[r2SCAN meta-GGA] orthorhombic Hg2CdF6 (Cmce): net spin moment = 0.0 μ_B/atom
[r2SCAN meta-GGA] MgFe2ScN3 (Cm): net spin moment = 0.0 μ_B/atom